| Crystal | Space group | Theory | E_surf [J/m2] |
|---|---|---|---|
| Cu₃Gd₂Mn₂Ni₅(101) slab | P2/m | DFT-r2SCAN | 1.6 |
| S₇Sc₃Ta(3-1-24) slab | R-3 | DFT-r2SCAN | 0.5 |